[r2SCAN] rhombohedral Al2VTi4C3 in R-3m, Cl_{C} (next to 3 Ti and 3 V), on 1 of 12 sublattice sites: lattice constant a = 3.064 Å, lattice constant c = 48.20 Å, mean distance from the doped site to its 6 nearest neighbours = 2.306 Å, change in volume per atom = 2.178 %